crystal; space group; system; theory; remark; result
reaction Co(iPr-amd)2* → Co(iPr-amd)* + iPr-amd* on Co/Si-terminated CoSi(100) precovered with 10.2 H per nm²; -; 1.56 nm² cell, iPr-amd: N,N'-diisopropylacetamidinate; harmonic transition-state theory on optB88-vdW//rev-vdW-DF2; "the same calculation in rev-vdW-DF2 missed its lab check on clean surfaces' barriers; close to its periodic image, so may depend on the cell's size; only an estimate, as no saddle converged; may be too fast, as any rise to the separated fragments isn't counted"; "base-10 logarithm of the forward reaction rate constant in s⁻¹ at 200 °C 13.0; base-10 logarithm of the forward reaction rate constant in s⁻¹ at 300 °C 13.1; base-10 logarithm of the forward reaction rate constant in s⁻¹ at 400 °C 13.1"
Ruddlesden-Popper Sr4Zr3O10; -; (001) film at 0% biaxial strain, space group P21/c, the ideal Ruddlesden-Popper cell's axes a ≤ b; PBEsol on r²SCAN+rVV10 geometries; "not checked against measurements; the Ruddlesden-Popper cell can't hold tilts that may lower it"; "avg. O Born effective charge (BEC, aa component) -2.74 e; average Born dynamical charge of O along b -2.74 e; site-averaged BEC of O along c -2.69 e"
fluorinated monoclinic HfO2(-111), with 18.3 F per nm²; -; one impact of a neutral 25 eV Ar atom, incident at 55° from the normal, on a line that passes 1.61 Å from F 1.2 Å above the top and 1.79 Å from F 0.3 Å above the top, slab at 0 K; r²SCAN molecular dynamics; one trajectory, not a mean; "kinetic energy of the retained atoms at the end of the 196 fs run 8.27 eV; rise in the system's potential energy when the run ends at 196 fs 7.58 eV; final energy loss to the surrounding solid through damping after 196 fs 3.49 eV"
alpha-Al2O3; R-3c; complex of an oxygen vacancy and substitutional gallium on the aluminum site, charge +1, spin 1/2, about C1 symmetry, nucleus: Al with 5 O at 1.83 to 1.94 Å, 3.3 Å from the atom with the most spin; r²SCAN on HSE06 geometries; "this charge is never the stable one; the isotropic part lacks core polarization"; "a_iso(²⁷Al) 72.7 MHz; ²⁷Al anisotropic hyperfine constant b (A∥ = a + 2b) 8.22 MHz"